{"compound": "MgAc2O4(100) surface", "space_group": "I4/mmm, tetragonal", "system": "7.9 Å thick layer", "method": "HISS", "calculated direct band gap [eV]": 4.157}